Calculated properties

When CsCl-type CaHg is calculated with r2SCAN, the ρ is 7.552 g/cm^3, the average distance from each atom to its closest neighbor is 3.251 Å, the unit cell dimension a is 3.754 Å and the average Hg-site bond length (8 nearest neighbors) is 3.251 Å. In the lab, it shows a = 3.758 Å (CsCl type). When V7Cu in I4/mmm is calculated with r2SCAN, the ρ is 6.686 g/cm^3, the average distance from each atom to its closest neighbor is 2.533 Å, the unit cell dimension a is 4.174 Å, the unit cell dimension c is 11.98 Å and the average Cu-site bond length (8 nearest neighbors) is 2.585 Å. When Na2ScTiO4 in P2/m is calculated with r2SCAN, the ρ is 3.762 g/cm^3, the average distance from each atom to its closest neighbor is 2.164 Å, the unit cell dimension a is 5.376 Å, the cell length b is 3.089 Å, the unit cell dimension c is 5.680 Å and the angle β between the conventional lattice vectors a and c is 108.4 °. When SrCa2Al4O9 in R32 is calculated with r2SCAN, the ρ is 4.117 g/cm^3, the average distance from each atom to its closest neighbor is 1.975 Å, the unit cell dimension a is 5.232 Å, the unit cell dimension c is 21.42 Å and the average Al-site bond length (6 nearest neighbors) is 1.927 Å. We ran r2SCAN on CuCPS in Cm and found that its ρ is 2.985 g/cm^3, its average distance from each atom to its closest neighbor is 1.762 Å, its unit cell dimension a is 12.96 Å, its cell length b is 8.106 Å, its unit cell dimension c is 6.595 Å and its angle β between the conventional lattice vectors a and c is 117.1 °. When Ru7Si2O12 in C2/c is calculated with r2SCAN, the ρ is 7.179 g/cm^3, the average distance from each atom to its closest neighbor is 1.834 Å, the unit cell dimension a is 8.867 Å, the cell length b is 8.111 Å, the unit cell dimension c is 12.66 Å and the angle β between the conventional lattice vectors a and c is 103.8 °. We ran r2SCAN on PdAgZnAl in P-43m and found that its ρ is 8.545 g/cm^3, its average distance from each atom to its closest neighbor is 2.626 Å and its unit cell dimension a is 6.200 Å. We ran r2SCAN on V5Tl in Cmmm and found that its ρ is 8.672 g/cm^3, its average distance from each atom to its closest neighbor is 2.511 Å, its unit cell dimension a is 4.469 Å, its cell length b is 12.46 Å, its unit cell dimension c is 3.158 Å and its average Tl-site bond length (14 nearest neighbors) is 2.902 Å. We ran r2SCAN on Ba2SbGeAs in P21/m and found that its ρ is 5.244 g/cm^3, its average distance from each atom to its closest neighbor is 2.862 Å, its unit cell dimension a is 7.870 Å, its cell length b is 4.679 Å, its unit cell dimension c is 9.358 Å and its angle β between the conventional lattice vectors a and c is 91.75 °. We ran HSE06 on ordered Cs0.5Na0.5Te0.5Se0.5 in P3m1 and found that its ρ is 3.683 g/cm^3, its average distance from each atom to its closest neighbor is 3.007 Å, its unit cell dimension a is 5.168 Å, its unit cell dimension c is 7.065 Å and its average Na-site bond length (6 nearest neighbors) is 3.250 Å. We ran r2SCAN on Cd4Be3S6Se in R3m and found that its ρ is 4.242 g/cm^3, its average distance from each atom to its closest neighbor is 2.301 Å, its unit cell dimension a is 3.852 Å, its unit cell dimension c is 68.34 Å and its average Be-site bond length (4 nearest neighbors) is 2.264 Å. When RaO10 in P4/mmm is calculated with rev-vdW-DF2, the ρ is 3.163 g/cm^3, the average distance from each atom to its closest neighbor is 1.394 Å, the unit cell dimension a is 6.279 Å, the unit cell dimension c is 5.142 Å and the average Ra-site bond length (8 nearest neighbors) is 2.721 Å.